First-principles data

We ran PBEsol on monoclinic TaVMoO$_8$ (space group Cm) (-1.5% biaxial strain in the (100) plane) and found that its CBM effective mass is 1.18 m₀.
When GaInB2N4 (space group Cm) is calculated with PBEsol, the CBM effective mass is 0.31 m₀.
We ran PBEsol on tetragonal ordered Hf$_{0.25}$Zr$_{0.75}$O$_2$ (space group P$\bar{4}$m2) and found that its CBM effective mass is 0.82 m₀.
When NaZnCO3F (space group P-6m2) (at 6 GPa) is calculated with PBE, the CBM effective mass is 0.43 m₀.